Simulation summary

1. Cu2InAlSe4 (P-3m1): GLLB-SC calculated smallest valence-to-conduction band gap at the same k-point 1.584 eV
2. ZnCdSn2O6 (R3): r2SCAN calculated smallest valence-to-conduction band gap at the same k-point 1.944 eV
3. GaAlN2 (P3m1), (0001) in-plane biaxial strain of -2%: PBE calculated smallest valence-to-conduction band gap at the same k-point 2.947 eV
4. GeSiO3 (Amm2): r2SCAN calculated smallest valence-to-conduction band gap at the same k-point 3.193 eV
5. wurtzite InN (P63mc), -2.25% biaxial strain in the (11-20) plane, other dimensions held: r2SCAN calculated smallest valence-to-conduction band gap at the same k-point 0.183 eV; vs lab value: unstrained InN (P63mc): band gap 0.7 eV (300 K, direct)
6. Hf2ZrSSe5 (P3m1), +1.5% equibiaxial strain in (0001), other strain components zero: PBE calculated smallest valence-to-conduction band gap at the same k-point 0.874 eV
7. Ba2LaNbO6 (C2/m), -2.4% biaxial strain in the (010) plane: BLYP calculated smallest valence-to-conduction band gap at the same k-point 3.263 eV
8. CuScSi2O6 (C2/c): PBEsol calculated smallest valence-to-conduction band gap at the same k-point 2.935 eV
9. VCoSi (F-43m): TPSS calculated smallest valence-to-conduction band gap at the same k-point 1.134 eV
10. Sr3ZrHf2O9 (P4/mmm): PBEsol calculated smallest valence-to-conduction band gap at the same k-point 3.683 eV
11. Sn3GeSi2N8 (Pm), uniaxial [001] strain of +2%, laterally clamped: HSE06@PBE calculated smallest valence-to-conduction band gap at the same k-point 2.133 eV
12. Sc2YBN4 (P3m1), under 8 GPa: vdW-DF-cx calculated smallest valence-to-conduction band gap at the same k-point 2.401 eV
13. zircon-type BiVO4: PBE calculated smallest valence-to-conduction band gap at the same k-point 2.653 eV
14. InBPSb (R3m): PBE0@PBE calculated smallest valence-to-conduction band gap at the same k-point 1.949 eV
15. InBNP (P3m1): HSE06 calculated smallest valence-to-conduction band gap at the same k-point 0.624 eV
16. W2MoO9 (Cmmm), -0.75% biaxial strain in the (001) plane: HSE06@PBE calculated smallest valence-to-conduction band gap at the same k-point 2.650 eV